DFT results

Rb2Sr2GeNb2O10 in #68; r²SCAN; magnetic moment 0.00 μ_B/atom
zinc-blende MnN in F-43m; OFR2; magnetic moment 0.00 μ_B/atom
Hf2Sb in Pnnm; r²SCAN; magnetic moment 0.00 μ_B/atom
PbHf2Ge9O24 in P-31m; r²SCAN; magnetic moment 0.00 μ_B/atom
Ni3MnSi8 in #221; r²SCAN (remark: the magnetic order is undecided); magnetic moment 0.09 μ_B/atom
Ca2NiSn6 in Fm-3m; r²SCAN; magnetic moment 0.00 μ_B/atom
W2Lu2O9 in #36; r²SCAN; magnetic moment 0.00 μ_B/atom
WO2 in #60; r²SCAN; magnetic moment 0.00 μ_B/atom
ScAg3Sb2S6 in #148; HSEsol; magnetic moment 0.00 μ_B/atom
Rh5Co2Mg4P6 in #139; r²SCAN; magnetic moment 0.00 μ_B/atom
BiLaSr4Se4 in #87; r²SCAN; magnetic moment 0.00 μ_B/atom
3R-AgNiO2 in R-3m; GGA-PBEsol; magnetic moment 0.00 μ_B/atom
Bi12MoO20 in I23; GGA-PBEsol; magnetic moment 0.00 μ_B/atom
Mo5VBa6O24 in #2; r2SCAN+U (remark: the magnetic order is undecided); magnetic moment 0.03 μ_B/atom
BaCu3Al2 in Cmmm; r²SCAN; magnetic moment 0.00 μ_B/atom
BeCd2MgS4 in #7; r2SCAN+rVV10; magnetic moment 0.00 μ_B/atom
Ir8Rh in #139; r²SCAN; magnetic moment 0.00 μ_B/atom
Ca3CoSe4O12 in #88; r2SCAN+U (remark: the magnetic order is undecided); magnetic moment 0.15 μ_B/atom
Sr2NiPdB2N2 in P-4m2; r²SCAN; magnetic moment 0.00 μ_B/atom
Nb4SrNa3O12 in #204; r²SCAN; magnetic moment 0.00 μ_B/atom
InSi23 in #223; r²SCAN; magnetic moment 0.00 μ_B/atom
Ga5Ti8N4 in #187; r²SCAN; magnetic moment 0.00 μ_B/atom
TlZr7Hf3C9Sb in #156; r²SCAN; magnetic moment 0.00 μ_B/atom
SrAl2As2 in P21/c; r²SCAN; magnetic moment 0.00 μ_B/atom